Computed values

ordered BiI0.5Cl0.5 (#12) was studied in r2SCAN+rVV10, where its largest principal effective mass of holes equals 1.14 mₑ, its energy separation to the next band at the valence band maximum equals 0.41 eV, its smallest vertical gap to the next band up among states near the conduction band edge equals 0.24 eV, its smallest separation ΔE_min to the next band for near-edge hole states equals 0.31 eV and its average effective mass of the heavier carrier equals 0.41 mₑ.

Within r2SCAN+rVV10, Pb2IBr2Cl (#26) is found to have a largest principal effective mass of holes of 1.13 mₑ, an energy separation to the next band at the valence band maximum of 0.31 eV, a smallest vertical gap to the next band up among states near the conduction band edge of 0.10 eV, a smallest separation ΔE_min to the next band for near-edge hole states of 0.25 eV, an average effective mass of the heavier carrier of 0.76 mₑ and a mean effective mass ratio max(m_e*, m_h*)/min(m_e*, m_h*) of 1.07.

Within r2SCAN+rVV10, LiBaBi (#187) is found to have a largest principal effective mass of holes of 1.37 mₑ, an energy separation to the next band at the valence band maximum of 0.49 eV, a smallest vertical gap to the next band up among states near the conduction band edge of 1.10 eV, a smallest separation ΔE_min to the next band for near-edge hole states of 0.00 eV, an average effective mass of the heavier carrier of 0.23 mₑ and a contrast between electron and hole directions of 1.7.

Na2O2 (#189) was studied in r²SCAN, where its largest principal effective mass of holes equals 5.17 mₑ, its energy separation to the next band at the valence band maximum equals 0.00 eV, its smallest vertical gap to the next band up among states near the conduction band edge equals 0.57 eV, its smallest separation ΔE_min to the next band for near-edge hole states equals 0.00 eV, its splitting between the spin-up and spin-down conduction band minima equals 0.00 eV and its energy separation between the VBM and the opposite-spin valence band edge equals 0.00 eV.